{"formula": "TiWC2", "sg": "P63/mmc", "xc": "r2SCAN meta-GGA", "B_0 [GPa]": 331}